Calculated properties

* β-Ge3N4 (P63/m), neutral H interstitial, 28-atom cell: r2SCAN calculated largest eigenvalue gap in the neighborhood of the Fermi level 2.594 eV, calculated energy gap between occupied and unoccupied states 0.000 eV
* FeNiB2 (#31), (100) face, 4.6 Å film: PBEsol (remark: doubtful) surface energy 3.35 J/m^2
* TiHfCN (#123), neutral hafnium vacancy, under -1% of biaxial strain in the (001) plane (on the ordered crystal's own axes), 32-atom cell: LAK density of states within about 0.4 eV of the Fermi energy 0.191 states/eV per atom
* ZnZr2 (#139), neutral zirconium vacancy, 27-atom cell, Zn-rich: LDA ΔEf 1.88 eV
* HfZr3O8 (#121): optB88-vdW (remark: doubtful: it includes the strain energy of another functional's geometry) mixing energy relative to HfO2 and ZrO2 in the P42/nmc structure 1.263 meV atom⁻¹
* B6C3SeS2, neutral selenium on the sulfur site in a sheet, 36-atom cell: PBEsol (remark: doubtful) electron affinity χ 3.72 eV
* TaSiC2 (P3m1), Ga substituting for Si (site 1 of 2), 1 in 8: PBEsol density of states within about 0.4 eV of the Fermi energy 0.220 states/eV per atom
* RbAgHfTe3 (#11), (010) face, 12.5 Å film: LAK calculated bandgap 1.24 eV
* WMoSeTe3 (#156), neutral tungsten on the tellurium site (site 2 of 3), 24-atom cell, from the pure elements: rev-vdW-DF2 ΔEf 4.54 eV
* rock-salt zirconium nitride, neutral boron interstitial, 32-atom cell: LDA density of states within about 0.4 eV of the Fermi energy 0.285 states/eV per atom
* GaSb (gallium antimonide), neutral gallium vacancy, 32-atom cell: HSEsol total spin magnetic moment of the cell 3 μ_B, highest spin magnetic moment among all atomic sites 0.201 μ_B
* α-SnSe (Pnma), sheet, 4 layers: rev-vdW-DF2 (remark: doubtful) cleavage energy 0.46 J/m^2